1. S solute at the (112̄1)[11̄00] STGB in hcp Ru, substitutional at Ru site, 1.19 solute atoms/nm²: PBEsol + Landauer transport (remark: the same calculation in r2SCAN missed its lab check on pure metals' clean boundaries; may not be converged) specific resistance added to the clean boundary's 0.127 fΩ m², specific resistance 0.524 fΩ m², mean electron reflection probability 45.0 %, Landauer conductance per area 0.8584 ×10¹⁵ S/m²
2. F-doped Σ5 (210)[001] symmetric tilt grain boundary in fcc Rh, at interstitial sites, 6.19 atoms nm⁻² of solute: LAK + Landauer transport (remark: the same calculation in r2SCAN missed its lab check on pure metals' clean boundaries; the solute changed the boundary's structure) specific resistance added to the clean boundary's 0.213 fΩ m², specific resistance 0.515 fΩ m², mean electron reflection probability 55.0 %, Landauer conductance per area 1.068 ×10¹⁵ S/m²
3. interstitial oxygen at the 48.9° (1 4̄ 0)/(1̄0 2̄ 7) asymmetric Σ51 grain boundary in bcc Mo, stability rank 10 (of 121 sites, from the most stable down) by ML interatomic potential, 0.81 solute atoms per nm² of area: r2SCAN + Landauer transport (remark: this method missed its lab check on pure metals' clean boundaries; the solute changed the boundary's structure) specific resistance added to the clean boundary's 0.015 fΩ m², specific resistance 1.03 fΩ m², mean electron reflection probability (incident from the (1 -4 0) grain) 56.7 %, mean electron reflection probability (incident from the (-10 -2 7) grain) 54.5 %, Landauer conductance per area 0.5382 ×10¹⁵ S/m²
4. Ag-doped Σ5 (210)[001] symmetric tilt grain boundary in fcc Cu, substitutional at Cu site, 7.0 solute atoms/nm²: LAK + Landauer transport (remark: the same calculation in r2SCAN missed its lab check on pure metals' clean boundaries) specific resistance added to the clean boundary's 0.117 fΩ m², specific resistance 0.263 fΩ m², mean electron reflection probability 23.3 %, Landauer conductance per area 0.8854 ×10¹⁵ S/m²
5. interstitial F at the Σ7 (321)[-111] symmetric tilt grain boundary in CsCl-type NiAl, solute coverage 3.26 atoms/nm²: LAK + Landauer transport (remark: the same calculation in r2SCAN missed its lab check on pure metals' clean boundaries; the solute changed the boundary's structure; may not be converged) specific resistance added to the clean boundary's 0.226 fΩ m², specific resistance 1.02 fΩ m², mean electron reflection probability 51.5 %, Landauer conductance per area 0.5062 ×10¹⁵ S/m²
6. Mn on the Ru site at the Σ3 (112)[11̄0] symmetric tilt grain boundary of CsCl-type RuAl, solute coverage 4.59 atoms/nm²: PBEsol + Landauer transport (remark: the same calculation in r2SCAN missed its lab check on pure metals' clean boundaries; the solute changed the boundary's structure; what a magnetic solute adds depends strongly on the functional; may not be converged) specific resistance added to the clean boundary's 0.807 fΩ m², specific resistance 1.43 fΩ m², mean electron reflection probability 66.1 %, Landauer conductance per area 0.4630 ×10¹⁵ S/m²
7. B solute at the fcc Ir Σ3 (111)[11̄0] STGB (coherent twin), at interstitial sites, 1.3 atoms nm⁻² of solute: LAK + Landauer transport (remark: the same calculation in r2SCAN missed its lab check on pure metals' clean boundaries; the solute hardly binds there; the solute's site lies off the boundary plane; may not be converged) specific resistance added to the clean boundary's 0.0303 fΩ m², specific resistance 0.130 fΩ m², mean electron reflection probability 19.5 %, Landauer conductance per area 1.498 ×10¹⁵ S/m²
8. Cl on the Al site at the (101)[010] symmetric tilt grain boundary of θ-CuAl₂, solute coverage 4.34 atoms/nm²: PBEsol + Landauer transport (remark: the same calculation in r2SCAN missed its lab check on pure metals' clean boundaries; a lower structure of the clean boundary exists; may not be converged) specific resistance added to the clean boundary's 0.323 fΩ m², specific resistance 0.961 fΩ m², mean electron reflection probability 49.3 %, Landauer conductance per area 0.5130 ×10¹⁵ S/m²